First-principles data

Crystal	Case	Method	Remark	Mean length of the stretching bonds [Å]	Cartesian force constant between the bond's two atoms (along the bond) [eV/Å²]
α-cristobalite SiO2(101) with 4.9 single silanols per nm²	band of the Si-O stretch of OH bonded to Si (one mode per cell) at the reacting site after the step O-HfCl(OH)2* + H2O → O-Hf(OH)3* + HCl (earlier: HfCl4 binds at O-H and loses Cl as HCl, then H2O replaces the grafted group's Cl with OH, releasing HCl (twice)), 1.6 nm² cell	r2SCAN+rVV10	the product may have lower forms	1.616	28.1